{"formula": "wurtzite AlN with 8.33% Gd on the cation sublattice", "case": "(0001) film at -1% biaxial strain, one quasi-random Al44Gd4N48 cell", "xc": "r2SCAN meta-GGA", "remark": "not checked against measurements", "v_L along c at constant D [km/s]": 9.74}
{"formula": "wurtzite AlN with 8.33% B on the cation sublattice", "case": "(0001) film at +2% biaxial strain, one quasi-random Al44B4N48 cell", "xc": "DFT-LDA", "remark": "not checked against measurements", "v_L along c at constant D [km/s]": 10.64}
{"formula": "wurtzite AlN with Sc on 33.3% of the cation sites", "case": "(0001) film at +3% biaxial strain, one quasi-random Al32Sc16N48 cell", "xc": "DFT (PBEsol)", "remark": "not checked against measurements", "v_L along c at constant D [km/s]": 8.00}
{"formula": "layer-ordered wurtzite AlN with Y on 25% of cation sites, all in every second (0001) cation layer", "case": "stress-free, Al36Y12N48 cell", "xc": "HSE06 hybrid DFT", "v_L along c at constant D [km/s]": 8.73}
{"formula": "wurtzite ZnO with Mg on 50% of the cation sites", "case": "(0001) film at -3% biaxial strain, one quasi-random Zn24Mg24O48 cell", "xc": "r2SCAN meta-GGA", "remark": "not checked against measurements", "v_L along c at constant D [km/s]": 7.82}
{"formula": "wurtzite AlN with an In cation site fraction of 16.7% and every dopant column along c fully occupied", "case": "stress-free, Al40In8N48 cell", "xc": "DFT (PBEsol)", "v_L along c at constant D [km/s]": 9.32}
{"formula": "wurtzite AlN with 16.7% B on the cation sublattice", "case": "(0001) film at 0% biaxial strain, one quasi-random Al40B8N48 cell", "xc": "DFT-LDA", "remark": "not checked against measurements", "v_L along c at constant D [km/s]": 11.17}
{"formula": "wurtzite GaN with 8.33% Gd on the cation sublattice", "case": "(0001) film at -2% biaxial strain, one quasi-random Ga44Gd4N48 cell", "xc": "DFT-LDA", "remark": "not checked against measurements", "v_L along c at constant D [km/s]": 7.52}
{"formula": "wurtzite AlN with 8.33% Sc on the cation sublattice", "case": "(0001) film at -3% biaxial strain, one quasi-random Al44Sc4N48 cell", "xc": "r2SCAN meta-GGA", "remark": "not checked against measurements", "v_L along c at constant D [km/s]": 11.19}
{"formula": "wurtzite GaN co-doped with Zn (4.17% of cation sites) and Sn (4.17% of cation sites)", "case": "stress-free, one quasi-random Ga44Zn2Sn2N48 cell", "xc": "DFT (PBEsol)", "remark": "not checked against measurements", "v_L along c at constant D [km/s]": 7.79}
{"formula": "wurtzite Ga0.75Sc0.25N with Lu on 2.08% of the cation sites", "case": "stress-free, one quasi-random Ga35Sc12LuN48 cell", "xc": "r2SCAN+rVV10", "remark": "not checked against measurements", "v_L along c at constant D [km/s]": 7.18}
{"formula": "wurtzite ZnO with 33.3% Sr on the cation sublattice", "case": "stress-free, one quasi-random Zn32Sr16O48 cell", "xc": "r2SCAN+rVV10", "remark": "not checked against measurements; linear only in small strains", "v_L along c at constant D [km/s]": 4.82}
{"formula": "wurtzite AlN with La on 25% of the cation sites", "case": "stress-free, one quasi-random Al36La12N48 cell", "xc": "HSE06 hybrid DFT", "v_L along c at constant D [km/s]": 7.87}
{"formula": "wurtzite GaN co-doped with Ca (12.5% of cation sites) and Si (12.5% of cation sites)", "case": "stress-free, one quasi-random Ga36Ca6Si6N48 cell", "xc": "DFT (PBEsol)", "remark": "not checked against measurements", "v_L along c at constant D [km/s]": 7.64}
{"formula": "wurtzite AlN with 33.3% La on the cation sublattice", "case": "(0001) film at +2% biaxial strain, one quasi-random Al32La16N48 cell", "xc": "r2SCAN meta-GGA", "remark": "not checked against measurements", "v_L along c at constant D [km/s]": 7.03}
{"formula": "wurtzite AlN co-doped with Ca (16.7% of cation sites) and Si (16.7% of cation sites)", "case": "stress-free, one quasi-random Al32Ca8Si8N48 cell", "xc": "r2SCAN meta-GGA", "v_L along c at constant D [km/s]": 9.60}
{"formula": "wurtzite AlN co-doped with Zn (12.5% of cation sites) and Si (12.5% of cation sites)", "case": "stress-free, one quasi-random Al36Zn6Si6N48 cell", "xc": "r2SCAN+rVV10", "v_L along c at constant D [km/s]": 10.47}
{"formula": "wurtzite AlN with In on 12.5% of the cation sites and Y on 12.5% of the cation sites", "case": "stress-free, one quasi-random Al36In6Y6N48 cell", "xc": "HSE06 hybrid DFT", "v_L along c at constant D [km/s]": 8.69}
{"formula": "wurtzite AlN with Dy on 8.33% of the cation sites", "case": "stress-free, one quasi-random Al44Dy4N48 cell", "xc": "DFT-LDA", "v_L along c at constant D [km/s]": 9.34}
{"formula": "wurtzite AlN co-doped with Ca (16.7% of cation sites) and Hf (16.7% of cation sites)", "case": "(0001) film at +1% biaxial strain, one quasi-random Al32Ca8Hf8N48 cell", "xc": "DFT (PBEsol)", "remark": "not checked against measurements", "v_L along c at constant D [km/s]": 6.93}
{"formula": "wurtzite GaN co-doped with Be (12.5% of cation sites) and Si (12.5% of cation sites)", "case": "stress-free, one quasi-random Ga36Be6Si6N48 cell", "xc": "HSE06 hybrid DFT", "remark": "not checked against measurements", "v_L along c at constant D [km/s]": 8.42}
{"formula": "wurtzite GaN with 16.7% Lu on the cation sublattice", "case": "(0001) film at +2% biaxial strain, one quasi-random Ga40Lu8N48 cell", "xc": "DFT (PBEsol)", "remark": "not checked against measurements", "v_L along c at constant D [km/s]": 6.31}
{"formula": "wurtzite ZnO", "case": "stress-free", "xc": "r2SCAN meta-GGA", "remark": "not checked against measurements", "v_L along c at constant D [km/s]": 6.48}
{"formula": "wurtzite ZnO with Mg on 41.7% of the cation sites", "case": "stress-free, one quasi-random Zn28Mg20O48 cell", "xc": "r2SCAN meta-GGA", "remark": "not checked against measurements", "v_L along c at constant D [km/s]": 6.96}
{"formula": "wurtzite Al0.67Sc0.33N co-doped with Mg (4.17% of cation sites) and Hf (4.17% of cation sites)", "case": "stress-free, one quasi-random Al28Sc16Hf2Mg2N48 cell", "xc": "r2SCAN+rVV10", "v_L along c at constant D [km/s]": 8.12}
{"formula": "wurtzite AlN co-doped with Mg (8.33% of cation sites) and Si (8.33% of cation sites)", "case": "(0001) film at -1% biaxial strain, one quasi-random Al40Mg4Si4N48 cell", "xc": "r2SCAN+rVV10", "remark": "not checked against measurements", "v_L along c at constant D [km/s]": 11.18}
{"formula": "wurtzite-structure Al0.75Sc0.25N with 6.25% anion-site occupancy by oxygen and 2.08% charge-compensating metal-site vacancies", "case": "(0001) film at -2% biaxial strain, one quasi-random Al35Sc12N45O3 cell", "xc": "r2SCAN+rVV10", "remark": "not checked against measurements", "v_L along c at constant D [km/s]": 9.78}
{"formula": "wurtzite GaN with Mg on 8.33% of the cation sites and O on 8.33% of the anion sites", "case": "stress-free, one quasi-random Ga44Mg4N44O4 cell", "xc": "DFT-LDA", "remark": "not checked against measurements", "v_L along c at constant D [km/s]": 7.98}
{"formula": "wurtzite AlN co-doped with Mg (8.33% of cation sites) and Ti (8.33% of cation sites)", "case": "(0001) film at -2% biaxial strain, one quasi-random Al40Mg4Ti4N48 cell", "xc": "r2SCAN+rVV10", "remark": "not checked against measurements", "v_L along c at constant D [km/s]": 10.73}
{"formula": "wurtzite AlN with Zn on 8.33% of the cation sites and Hf on 8.33% of the cation sites", "case": "(0001) film at +3% biaxial strain, one quasi-random Al40Zn4Hf4N48 cell", "xc": "DFT (PBEsol)", "remark": "not checked against measurements", "v_L along c at constant D [km/s]": 8.08}
{"formula": "wurtzite AlN co-doped with Zn (25% of cation sites) and Hf (25% of cation sites)", "case": "stress-free, one quasi-random Al24Zn12Hf12N48 cell", "xc": "r2SCAN+rVV10", "v_L along c at constant D [km/s]": 6.42}
{"formula": "wurtzite GaN with O on 12.5% of the anion sites and compensating vacancies on 4.17% of the cation sites", "case": "stress-free, Ga46N42O6 cell", "xc": "r2SCAN meta-GGA", "remark": "not checked against measurements", "v_L along c at constant D [km/s]": 7.86}